When the reaction O-[C3H9Si]* + MoO2Cl2 → O-MoOCl2(O[C3H9Si])* at a full inhibitor layer of (dimethylamino)trimethylsilane (bound by SiMe3(NMe2) + H* → SiC3H9* + C2H7N; 2.5 per nm²), less one molecule per cell, on amorphous HfO₂ with 6.7 OH/nm² (in-plane cell area 1.19 nm², pressure of the gas 10 Pa) is calculated with transition-state theory on rev-vdW-DF2//r2SCAN+rVV10 (remark: not checked against measurements; one patch of a glass that a learned potential made; with estimated vibrations), the lg(r_net / s⁻¹) per site, competing pathways excluded, T = 250 °C is -9.0, the lg(r_net / s⁻¹) per site, competing pathways excluded, T = 400 °C is -7.4 and the lg(r_net / s⁻¹) per site, competing pathways excluded, T = 550 °C is -6.8.
When an In atom (bonded to 4 O and 1 H; to 4 O without the defect; 2.10 Å from the defect) at an O vacancy holding two H (charge 0; as two H on metals; the missing O was bonded to 4 In; nearest metals In at 2.0 Å, In at 2.1 Å, In at 2.9 Å, In at 3.2 Å and In at 3.6 Å) in amorphous In2O3 is calculated with HSE06 on r2SCAN geometries (remark: such values missed their lab check, which had only other elements; a learned potential made the glass; the structure isn't a minimum in HSE06), the ¹¹⁵In quadrupolar coupling constant C_Q is -140 MHz.
When Al₂O₃/W(100) interface with a thin melt-quenched Al₂O₃ layer on bcc W (50×10¹⁴ atoms/cm² in the layer, 2-sample average, 161 Å² lateral cell) is calculated with r²SCAN (remark: a learned potential made the layer; the bare face reconstructs in this cell), the mean W-Al bond length between added atoms and substrate is 2.91 Å and the mean W-O bond length between added atoms and substrate is 2.18 Å.
We ran rev-vdW-DF2 on the reaction Ru(C2H5)Cp(CO)2* + H* → Ru(C2H5)(CO)2* + CpH* on Ru(10-15) (remark: this method puts whole depositions too far uphill) and found that its reaction energy E_rxn, non-interacting separate adsorbates is -1.45 eV.